Simulation summary

[r2SCAN molecular dynamics] Cl/Mo(110) at a coverage of 3.6 atoms/nm², recoil ejection of Cl from the surface, outermost Cl atom with 3 Cl-Mo bonds to the surface, recoil along the outward surface normal, 0.84 nm² cell, 0 K (remark: this method missed its lab check on differences between elements' cohesive energies; from the kinematics of one elastic head-on hit from behind, so not a sputtering threshold): E_min for He ions to deliver the threshold recoil = 12.6 eV, E_min for Ne ions to deliver the threshold recoil = 4.96 eV, E_min for Ar ions to deliver the threshold recoil = 4.61 eV, E_min for Kr ions to deliver the threshold recoil = 5.49 eV, E_min for Xe ions to deliver the threshold recoil = 6.86 eV, lowest primary electron energy able to impart the threshold recoil = 69.4 keV